## Ba₆ZrSe₂S₆ in Fm-3m, cubic
PET-OMAD-S+D3(BJ) (machine-learned potential) results
energy of mixing from Ba6ZrS8 and Ba6ZrSe8 in the Fm-3m structure: 17.58 meV/atom
Poisson's ratio (Hill average): 0.267
longitudinal speed of sound in a polycrystal: 4.145 km/s
transverse speed of sound in a polycrystal: 2.338 km/s
elastic Debye temperature: 243.9 K

## Ba₆ZrSe₅S₃ in Fmm2, orthorhombic
vdW-DF3-opt1 results
energy of mixing from Ba6ZrS8 and Ba6ZrSe8 in the Fm-3m structure: 10.05 meV/atom